compound & system & theory & remark & Maxwellian-averaged ionization rate coefficient at an electron temperature of 2 eV [m³/s] & Maxwellian-averaged ionization rate coefficient at an electron temperature of 3 eV [m³/s] & Maxwellian-averaged ionization rate coefficient at an electron temperature of 5 eV [m³/s] & Maxwellian-averaged ionization rate coefficient at an electron temperature of 10 eV [m³/s] \\
\hline
gaseous HfBr(NMe2)2 & name: bromobis(dimethylamido)hafnium & binary-encounter-Bethe (BEB) theory on G0W0 levels//ωB97X-D3(BJ) & not checked against measurements & 1.8e-15 & 1e-14 & 4.9e-14 & 2.2e-13 \\
gaseous [Al(NMe2)3]2 & name: tris(dimethylamido)aluminium dimer & binary-encounter-Bethe (BEB) theory on G0W0 levels//ωB97X-D3(BJ) & not checked against measurements & 2.4e-15 & 1.5e-14 & 8.6e-14 & 4.2e-13 \\
gaseous AlMe2(NMe2) & name: (dimethylamido)dimethylaluminium & binary-encounter-Bethe (BEB) theory on G0W0 levels//ωB97X-D3(BJ) & not checked against measurements & 5.6e-16 & 4.2e-15 & 2.6e-14 & 1.3e-13 \\
gaseous SiMe3(OH) & name: hydroxytrimethylsilane & binary-encounter-Bethe (BEB) theory on G0W0 levels//ωB97X-D3(BJ) & not checked against measurements & 2.2e-16 & 2.2e-15 & 1.7e-14 & 9.7e-14 \\
gaseous Pd(OH) & name: hydroxopalladium & binary-encounter-Bethe (BEB) theory on G0W0 levels//ωB97X-D3(BJ) & not checked against measurements & 4.2e-16 & 3e-15 & 1.6e-14 & 7.3e-14 \\
gaseous WOCl4(thf) & name: tetrachlorooxo(tetrahydrofuran)tungsten & binary-encounter-Bethe (BEB) theory on G0W0 levels//ωB97X-D3(BJ) & not checked against measurements & 5.6e-16 & 5.4e-15 & 3.9e-14 & 2.2e-13 \\
gaseous RuHCl3 & name: trichlorohydridoruthenium & binary-encounter-Bethe (BEB) theory on G0W0 levels//ωB97X-D3(BJ) & not checked against measurements; a ground state's spin is unsure & 3.6e-16 & 3.2e-15 & 2.2e-14 & 1.1e-13 \\
gaseous SiMe2 & name: dimethylsilicon & binary-encounter-Bethe (BEB) theory on G0W0 levels//ωB97X-D3(BJ) & not checked against measurements & 5.8e-16 & 3.6e-15 & 1.9e-14 & 8.6e-14 \\
gaseous SiF3(OtBu) & name: (tert-butoxy)trifluorosilane & binary-encounter-Bethe (BEB) theory on G0W0 levels//ωB97X-D3(BJ) & not checked against measurements & 1.2e-16 & 1.5e-15 & 1.4e-14 & 9.3e-14 \\
gaseous CHFClBr & name: bromochlorofluoromethane & binary-encounter-Bethe (BEB) theory on G0W0 levels//ωB97X-D3(BJ) & not checked against measurements & 1.8e-16 & 1.8e-15 & 1.3e-14 & 6.9e-14 \\
gaseous Ge(allyl)Cl3 & name: (allyl)trichlorogermane & binary-encounter-Bethe (BEB) theory on G0W0 levels//ωB97X-D3(BJ) & not checked against measurements & 3.8e-16 & 3.6e-15 & 2.6e-14 & 1.4e-13 \\
gaseous Zn(MeCp) & name: (methylcyclopentadienyl)zinc & binary-encounter-Bethe (BEB) theory on G0W0 levels//ωB97X-D3(BJ) & not checked against measurements & 1.1e-15 & 6.1e-15 & 3.1e-14 & 1.4e-13 \\
gaseous CoCp(NH3) & name: ammine(cyclopentadienyl)cobalt & binary-encounter-Bethe (BEB) theory on G0W0 levels//ωB97X-D3(BJ) & not checked against measurements & 2.2e-15 & 1e-14 & 4.3e-14 & 1.7e-13 \\
gaseous (SiH3)2O & name: disiloxane & binary-encounter-Bethe (BEB) theory on G0W0 levels//ωB97X-D3(BJ) & not checked against measurements & 1.4e-16 & 1.5e-15 & 1.2e-14 & 6.7e-14 \\
gaseous WF5 & name: tungsten pentafluoride & binary-encounter-Bethe (BEB) theory on G0W0 levels//ωB97X-D3(BJ) & not checked against measurements & 6.7e-17 & 6.6e-16 & 5.9e-15 & 4.3e-14 \\
gaseous CHF2CHF2 & name: 1,1,2,2-tetrafluoroethane & binary-encounter-Bethe (BEB) theory on G0W0 levels//ωB97X-D3(BJ) & not checked against measurements & 2.1e-17 & 3.5e-16 & 4.1e-15 & 3.4e-14 \\